a-Ta₂O₅ with a surface OH coverage of 4.7 per nm², reaction [C2H3O2]H* + HfCl4 → [C2H3O2]HfCl3* + HCl at a full inhibitor layer of acetic acid (bound by AcOH + OH* → C2H3O2* + H2O; 3.9 per nm²), simulation cell cross-section 1.27 nm² | r²SCAN+rVV10 (remark: not checked against measurements; one patch of a glass that a learned potential made; the slab has a lower form) | energy change of reaction from isolated reactants to adsorbed products -0.78 eV | reaction energy between isolated reactants and isolated products -0.46 eV